DFT results

* amorphous Ga-Zn oxide (Ga:Zn = 1:2), Ga atom (bonded to 4 O; 3.80 Å from the defect) at interstitial H (charge -1; as a hydroxyl; nearest metals Ga at 2.3 Å, Zn at 2.3 Å, Zn at 2.4 Å, Zn at 2.6 Å and Zn at 2.7 Å): r2SCAN (remark: such values missed their lab check; a learned potential made the glass; metals trap two of the electrons, and in HSE06 such forms are almost never as stable as charge +1; includes a lasting rearrangement of the glass) nuclear quadrupole coupling constant C_Q of ⁷¹Ga 26.3 MHz, EFG asymmetry parameter η 0.21
* a-InGaZnO<sub>4</sub> (low density, 4.75 g/cc), Ga atom (bonded to 4 O; 3.93 Å from the defect) at an O vacancy holding one H (charge -1; as H on metal; the missing O was bonded to 1 Ga and 2 Zn; nearest metals Ga at 1.8 Å, Zn at 2.3 Å, Zn at 2.7 Å, In at 3.1 Å and Ga at 3.8 Å): r2SCAN (remark: such values missed their lab check; a learned potential made the glass; metals trap two of the electrons, and in HSE06 such forms are almost never as stable as charge +1) nuclear quadrupole coupling constant C_Q of ⁷¹Ga -8.9 MHz, EFG asymmetry parameter η 0.85
* a-InGaZnO (In:Ga:Zn = 2:2:1), Ga atom (bonded to 5 O; to 4 O without the defect; 2.31 Å from the defect) at interstitial H (charge +1; as a hydroxyl; nearest metals Ga at 2.3 Å, Zn at 2.5 Å, Zn at 2.9 Å, In at 3.0 Å and In at 3.1 Å): HSE06 on r²SCAN geometries (remark: such values missed their lab check; a learned potential made the glass) nuclear quadrupole coupling constant C_Q of ⁷¹Ga -7.9 MHz
* amorphous In-Ga-Zn oxide (In:Ga:Zn = 2:3:1), Ga atom (bonded to 4 O at 1.80 to 1.93 Å), defect-free, quenched sample 2: LAK on r²SCAN geometries (remark: such values missed their lab check; a learned potential made the glass) nuclear quadrupole coupling constant C_Q of ⁷¹Ga 23.7 MHz
* a-InGaZnO (In:Ga:Zn = 1:4:1), Ga atom (bonded to 4 O; 2.70 Å from the defect) at an O vacancy (charge +2; the missing O was bonded to 1 In and 2 Ga; nearest metals In at 2.2 Å, Ga at 2.7 Å, Ga at 2.8 Å, In at 3.3 Å and Ga at 3.5 Å): HSE06 on r²SCAN geometries (remark: such values missed their lab check; a learned potential made the glass) nuclear quadrupole coupling constant C_Q of ⁷¹Ga -23.5 MHz
* amorphous ternary oxide containing indium and gallium in a mole ratio of 3 to 1, Ga atom (bonded to 4 O; 2.78 Å from the defect) at interstitial H (charge -1; as H on metal; nearest metals In at 1.8 Å, In at 2.0 Å, Ga at 2.8 Å, In at 3.0 Å and Ga at 3.1 Å): r2SCAN (remark: such values missed their lab check; a learned potential made the glass; usually not the lowest form at this charge; the sign means little, as η is near 1) nuclear quadrupole coupling constant C_Q of ⁷¹Ga 19.1 MHz, EFG asymmetry parameter η 0.90
* a-InGaZnO (In:Ga:Zn = 1:3:6), Ga atom (bonded to 4 O; 3.97 Å from the defect) at interstitial H (charge +1; as a hydroxyl; nearest metals Zn at 2.5 Å, Zn at 2.5 Å, Zn at 2.5 Å, In at 2.6 Å and Zn at 3.1 Å): HSE06 on r²SCAN geometries (remark: such values missed their lab check; a learned potential made the glass; the sign means little, as η is near 1) nuclear quadrupole coupling constant C_Q of ⁷¹Ga -17.2 MHz
* amorphous Ga-Zn oxide (Ga:Zn = 1:1), Ga atom (bonded to 5 O; to 4 O without the defect; 3.71 Å from the defect) at an O vacancy (charge +2; the missing O was bonded to 1 Ga and 3 Zn; nearest metals Ga at 2.1 Å, Zn at 2.2 Å, Zn at 2.2 Å, Zn at 2.2 Å and Ga at 3.0 Å): r2SCAN (remark: such values missed their lab check; a learned potential made the glass; includes a lasting rearrangement of the glass) nuclear quadrupole coupling constant C_Q of ⁷¹Ga -26.4 MHz, EFG asymmetry parameter η 0.55